Computed values

amorphous HfO2 with 6.7 OH/nm², reaction O-[C3H9Si]* + Hf(OiPr)4 → O-Hf(OiPr)3* + [C3H9Si]OiPr (Hf(OiPr)4 = tetraisopropoxohafnium) at a full inhibitor layer of (dimethylamino)trimethylsilane (bound by SiMe3(NMe2) + H* → SiC3H9* + C2H7N; 2.5 per nm²), less one molecule per cell,, A = 1.19 nm², P = 10 Pa
functional: transition-state theory on ωB97M-V//r²SCAN+rVV10
remark: not checked against measurements; an upper limit; one patch of a glass that a learned potential made; with estimated vibrations
log10 of the net rate per site in s⁻¹ at 150 °C, for this reaction in the absence of competing ones: 4.1
log10 of the net rate per site in s⁻¹ at 250 °C, for this reaction in the absence of competing ones: 4.1
log10 of the net rate per site in s⁻¹ at 350 °C, for this reaction in the absence of competing ones: 4.0